Calculated properties

| Compound | Symmetry | Case | Method | Remark | Result | measured |
|---|---|---|---|---|---|---|
| tungsten (W) | Im-3m | (100) facet, non-reconstructed | DFT-PBEsol | not checked against measurements | surface energy 4.37 J/m² | W (Im-3m): mean surface energy 2.9 J/m² (crystal-vapour) |
| amorphous gallium zinc oxide with an atomic Ga:Zn ratio of 2:1 | - | O atom (bonded to 2 Ga and 1 Zn; 3.84 Å from the defect) at an O vacancy holding one H (charge -1; as H on metal; the missing O was bonded to 3 Ga; nearest metals Ga at 1.5 Å, Ga at 1.7 Å, Ga at 2.1 Å, Zn at 3.6 Å and Ga at 3.6 Å) | LAK on r2SCAN geometries | such values missed their lab check; a learned potential made the glass; metals trap two of the electrons | quadrupole coupling C_Q of ¹⁷O 4.69 MHz | - |
| SiH2Cl2* → SiH2Cl* + Cl* reaction on dmap-precovered (1.9 dmap/nm²) NiSi(111) with Ni/Si termination | - | 1.54 nm² cell, dmap: 1-dimethylamino-2-propoxide | RPBE//rev-vdW-DF2 | the layer has a lower arrangement that the search missed; the barrier may be too high, as the path starts above the reactants' lowest state; only an estimate, as no saddle converged; the clean surface's cell may differ in width; the clean surface's value is doubtful; it binds differently on the clean surface | energy of the transition state less that on the clean surface, both relative to the gas 0.90 eV | - |
| zinc-blende gallium antimonide | F-43m | complex formed by Be on the Ga site and H at an interstitial site, minimum-energy configuration at every charge state | DFT-r2SCAN | not checked against measurements | lowest principal value of the elastic dipole (positive if it expands the crystal) (charge 0) -1.3 eV; middle principal value of the elastic dipole (positive if it expands the crystal) (charge 0) -1.3 eV; highest principal value of the elastic dipole (positive if it expands the crystal) (charge 0) 0.8 eV | - |
| Ga2O3 (amorphous) | - | O atom (bonded to 3 Ga; 2.67 Å from the defect) at an O vacancy holding one H (charge -1; as H on metal; the missing O was bonded to 3 Ga; nearest metals Ga at 1.4 Å, Ga at 1.5 Å, Ga at 2.6 Å, Ga at 2.8 Å and Ga at 3.4 Å) | DFT-r2SCAN | such values missed their lab check; a learned potential made the glass; the structure isn't a minimum in HSE06; metals trap two of the electrons | quadrupole coupling C_Q of ¹⁷O 5.50 MHz; field-gradient asymmetry η 0.41 | - |
| V_O with added S near the a-Al2O3/a-InGaZnO4 interface | - | in the amorphous InGaZnO4, 0.7 Å away from interface 2 | HISS | one site in one model; one charge is only metastable; the glass itself may hold the carrier; the passivant doesn't stay bonded at the defect; includes a wider rearrangement of the stack; an unsure charge correction; its depth differs with its charge; the same calculation in HSE06 missed its lab check | transition level above valence band of amorphous InGaZnO4 (+6/+5) 4.06 eV | - |
| wurtzite GaN | P63mc | Ge on Ga's site next to interstitial N, charge +1, spin 1/2, about C1 symmetry, nucleus: N with 1 N at 1.33 Å, 1 Ge at 1.80 Å and 1 Ga at 1.91 Å, part of the defect, 1.33 Å from the atom with the most spin | r2SCAN on HSE06 geometries | in a test radical the isotropic part was over 25% off the all-electron value | isotropic ¹⁴N hyperfine coupling a 16.9 MHz; axial ¹⁴N hyperfine coupling b (A∥ = a + 2b) 15.5 MHz | - |
| A-type lanthana | - | complex formed by Hf on the La site and H at an interstitial site, O site (4 × La, 2.37–2.45 Å), q = +2 | DFT-r2SCAN | - | Bader charge of O (one atom 3.2 Å from the defect's centre) -1.41 e; Bader charge of O (one atom 3.3 Å from the defect's centre) -1.35 e; Bader charge of La (one atom 3.5 Å from the defect's centre) 2.09 e; Bader charge of O (one atom 3.5 Å from the defect's centre) -1.37 e; Bader charge of La (one atom 3.8 Å from the defect's centre) 2.11 e; Bader charge of O (one atom 3.8 Å from the defect's centre) -1.37 e | - |
| the gas-phase silylation Sn(CH3)4 + Si2H6 → Sn(SiH3)(CH3)3 + SiH3CH3 | - | - | ωB97M-V//ωB97X-D3(BJ) | not checked against measurements | reaction enthalpy at 298 K -39.4 kJ/mol; Gibbs energy of reaction at 100 °C and 1 bar -43.2 kJ/mol; Gibbs energy of reaction at 200 °C and 1 bar -43.8 kJ/mol; Gibbs energy of reaction at 300 °C and 1 bar -44.2 kJ/mol; Gibbs energy of reaction at 400 °C and 1 bar -44.6 kJ/mol | - |
| amorphous mixed oxide of indium, gallium and zinc in the atomic proportions 4:1:1 | - | O atom (bonded to 2 In and 1 Ga; 3.76 Å from the defect) at interstitial H (charge +1; as a hydroxyl; nearest metals In at 2.5 Å, In at 2.5 Å, In at 2.8 Å, In at 3.0 Å and In at 3.3 Å) | LAK on r2SCAN geometries | such values missed their lab check; a learned potential made the glass | quadrupole coupling C_Q of ¹⁷O 5.43 MHz | - |
| ScAl | Pm-3m | solute Fe atoms, chemical potentials bounded by the elemental phases or spontaneous vacancy formation, competing compounds not considered | PBEsol on r2SCAN geometries | the same calculation in r2SCAN missed its lab check; this route is in doubt | equilibrium activation energy of diffusion by Al vacancies, from its most stable site (Sc-rich) 3.19 eV; equilibrium activation energy of diffusion by Al vacancies, from its most stable site (Al-rich) 4.22 eV | - |
| HfZrO4 | Pc | Y on Hf's site next to Y on Zr's site, polar orthorhombic phase, Hf and Zr in alternate (001) planes, charge -1, spin 1/2, about C1 symmetry, nucleus: O with 1 Hf at 2.06 Å, 1 Zr at 2.11 Å and 2 Y at 2.20 to 2.98 Å, 2.66 Å from the atom with the most spin | r2SCAN on HSE06 geometries | this charge is never the stable one; in a test radical the isotropic part was over 25% off the all-electron value | isotropic ¹⁷O hyperfine coupling a -13.5 MHz; axial ¹⁷O hyperfine coupling b (A∥ = a + 2b) -12.4 MHz | - |
| α-cristobalite SiO2(101) with 4.9 OCH3 per nm² | - | recoil ejection of SiO(CH3) from the surface, recoil: 31.68 eV to whole SiO(CH3), direction: outward normal, Si-O bonds to surface: 3, depth of group's Si below highest atom: 3.33 Å, cell: 1.63 nm², temperature: 0 K, one trajectory | r2SCAN molecular dynamics | - | rise of the SiO(CH3) (at 5.3 fs) 0.530 Å; rise of the SiO(CH3) (at 10.56 fs) 1.01 Å; rise of the SiO(CH3) (at 16.57 fs) 1.5 Å; rise of the SiO(CH3) (at 24.12 fs) 2.03 Å; rise of the SiO(CH3) (at 31.28 fs) 2.5 Å; rise of the SiO(CH3) (at 40.07 fs) 3.02 Å | - |
| gas-phase ion-pair formation e⁻ + SiH(NMe2)3 → SiH(NMe2)2⁻ + NMe2⁺ (rearranged) + e⁻ | - | - | CCSD(T)//ωB97X-D3(BJ) | not checked against measurements | thermochemical threshold energy at 0 K 8.87 eV | - |
| thermal ALD of ZrSi2 on Si-terminated ZrSi2(021) (axes c < a < b) from ZrI4, then SiH3CH3 | - | doses: 10 Pa for 2 s then 100 Pa for 10 s, with 5 s purges | a mean-field microkinetic model on rev-vdW-DF2 (worse than guessing on published processes) | this model missed its lab check; saturation is unsure, as dense layers rebuild the surface; no growth of ZrSi2, with solid C favoured; that may be false, as this functional puts deposition too far uphill | net Si growth per cycle (200 °C) 0.00 atoms/nm²; net Zr growth per cycle (200 °C) 0.00 atoms/nm²; net Si growth per cycle (300 °C) 0.012 atoms/nm²; net Zr growth per cycle (300 °C) 0.0061 atoms/nm²; net Si growth per cycle (400 °C) 0.00 atoms/nm²; net Zr growth per cycle (400 °C) 0.00 atoms/nm² | - |
| rhombohedral perovskite LAO | - | W at an interstitial site | DFT-r2SCAN | the spin is unsure; a lower state may be missing | unpaired electrons (charge +2) 2; unpaired electrons (charge -1) 1; local moment on the W atom (charge +2, in its PAW sphere) 1.39 μB; local moment on the W atom (charge -1, in its PAW sphere) 0.80 μB | - |
| amorphous indium zinc oxide with an atomic In:Zn ratio of 1:5 | - | In atom (bonded to 6 O at 2.06 to 2.55 Å), pristine, quenched model 3 | LAK on r2SCAN geometries | such values missed their lab check, which had only other elements; a learned potential made the glass | quadrupole coupling C_Q of ¹¹⁵In 180 MHz | - |
| zincblende Al0.67Sc0.33N with 4.17% of the cations replaced by Hf and 4.17% of the anions by C | - | cell and ions relaxed to zero stress, single Al30Sc16Hf2C2N46 SQS cell | r2SCAN+rVV10 | not checked against measurements | energy relative to the wurtzite phase 127.1 meV per formula unit | - |
| free-standing (001) slab of monoclinic (P21/c) Hf0.5Zr0.5O2 with 6 cation layers | - | 2×1 cell with Hf and Zr in alternating planes, unpassivated surfaces, 2 La replacing Hf and 1 O vacancy per 53-Å² cell, dopants in the outer cation layer at the side with the lower vacuum level before doping | one-shot HSE06 on r2SCAN+rVV10 orbitals and geometries | the same calculation in r2SCAN+rVV10 missed its lab check; includes a lasting rearrangement of the host | segregation energy from the film's middle (negative if favorable) -1.215 eV per La | - |
| AlF3 | - | recoiling Al atom, α-AlF3 structure, bonded to 6 F, 176-atom cell at 0 K, kicked about 3° off [11-20], 38° from pointing at a bonded neighbour, on a line that passes 0.2 Å from the Al atom 4.8 Å ahead, one trajectory after a recoil of 61.6 eV | r2SCAN molecular dynamics | - | potential energy over the perfect crystal's (at 3.22 fs) 6.06 eV; potential energy over the perfect crystal's (at 4.87 fs) 11.38 eV; potential energy over the perfect crystal's (at 7.2 fs) 11.40 eV; potential energy over the perfect crystal's (at 10.96 fs) 13.57 eV; potential energy over the perfect crystal's (at 16.43 fs) 28.96 eV; potential energy over the perfect crystal's (at 24.02 fs) 28.35 eV | - |
| AlH3(N(CH3)3) adsorbed on Ir(111) precovered with 1.9 hfac per nm² | - | 1.61 nm² cell, hfac: hexafluoroacetylacetonate | r2SCAN+rVV10//rev-vdW-DF2 | the same calculation in rev-vdW-DF2 missed its lab check on clean surfaces; it may split as it lands | adsorption energy (negative if bound) -5.73 eV | - |
| Co | Fm-3m | Ag on Co's site | DFT-PBEsol | the same calculation in RPBE missed its lab check | relaxation volume 6.2 Å³; slope of the formation energy with tensile biaxial strain in the (111) plane -135 meV/%; slope of the formation energy with tensile strain under uniaxial stress along [100] -25 meV/% | - |
| Ru(0001), with a quarter layer of O in hcp hollows (2×2) | - | N atom (bonded to 2 C and Hf; N-C 1.40 to 1.46 Å, N-Hf 2.11 Å; one of 3 alike) of intact adsorbed Hf(NEt2)4, coverage 0.57 per nm² | r2SCAN on r2SCAN+rVV10 geometries | - | Bader charge of N (ground state) -1.29 e; Bader charge of N (with the core hole, counting its charge) -1.23 e; adsorbate's gain of Bader electrons with the core hole (which overstates the charge transfer) 0.57 | - |
| an O vacancy near the interface of SiO2 on Si(001) (model 3) | - | 0.9 Å into the Si from interface 1, total charge +1, reaction: Si-H-Si → Si-Si + H on a nearby anion | r2SCAN + transition-state theory with a kT/h prefactor | one path at one site in one model; not checked against measurements | log10 of the zero-point-corrected forward rate per second (at 125 °C) -9.6; log10 of the zero-point-corrected forward rate per second (at 400 °C) -0.2; log10 of the zero-point-corrected reverse rate per second (at 125 °C) 2.9; log10 of the zero-point-corrected reverse rate per second (at 400 °C) 7.2 | - |